Relaxed structures from a DFT study of gaseous La(NCO)3; name: tris(isocyanato)lanthanum

They can include metastable forms and fragments. An ion may have rearranged or come apart. Learned potentials proposed many of the starting structures.

The neutral form of La(NCO)3 (3 C, 1 La, 3 N and 3 O atoms, singlet), relaxed in ωB97X-D3(BJ):
10
pbc="F F F"
La -0.455 0.199 0.333
O -1.985 1.088 -4
C -1.646 0.87 -2.9
N -1.301 0.647 -1.769
O 3.128 2.868 1.731
C 2.208 2.216 1.413
N 1.26 1.548 1.089
O -0.341 -4.282 1.686
C -0.401 -3.156 1.369
N -0.467 -1.998 1.046

The cation of La(NCO)3 (3 C, 1 La, 3 N and 3 O atoms, charge +1, doublet), relaxed in ωB97X-D3(BJ):
10
pbc="F F F"
La -1.405 0.04 1.251
O -0.035 1.595 -2.927
C -0.563 1.219 -1.97
N -1.113 0.834 -0.949
O 2.245 2.473 -0.343
C 1.385 1.955 0.229
N 0.465 1.412 0.823
O 0.131 -4.257 1.216
C -0.317 -3.193 1.293
N -0.791 -2.076 1.378

The anion of La(NCO)3 (3 C, 1 La, 3 N and 3 O atoms, charge -1, doublet), relaxed in ωB97X-D3(BJ):
10
pbc="F F F"
La -0.608 0.271 0.443
O -1.942 1.121 -4.057
C -1.618 0.89 -2.938
N -1.291 0.656 -1.814
O 3.193 2.85 1.727
C 2.243 2.206 1.421
N 1.29 1.558 1.114
O -0.37 -4.329 1.686
C -0.423 -3.185 1.369
N -0.475 -2.037 1.048

The neutral form of La(NCO)2 (2 C, 1 La, 2 N and 2 O atoms, doublet), relaxed in ωB97X-D3(BJ):
7
pbc="F F F"
La -0.449 -0.375 1.578
O 3.043 -2.387 -0.777
C 2.176 -1.915 -0.145
N 1.287 -1.436 0.511
O -2.495 2.834 -1.123
C -2.021 2.044 -0.397
N -1.54 1.235 0.354

The cation of La(NCO)2 (2 C, 1 La, 2 N and 2 O atoms, charge +1, singlet), relaxed in ωB97X-D3(BJ):
7
pbc="F F F"
La -0.452 -0.249 1.697
O 2.83 -2.321 -0.723
C 2.019 -1.837 -0.058
N 1.165 -1.331 0.652
O -2.278 2.629 -1.354
C -1.86 1.925 -0.54
N -1.425 1.184 0.327

The anion of La(NCO)2 (2 C, 1 La, 2 N and 2 O atoms, charge -1, singlet), relaxed in ωB97X-D3(BJ):
7
pbc="F F F"
La -0.373 -0.315 1.374
O 3.25 -2.666 -0.615
C 2.348 -2.091 -0.1
N 1.441 -1.512 0.417
O -2.827 3.031 -0.95
C -2.223 2.196 -0.359
N -1.616 1.357 0.234
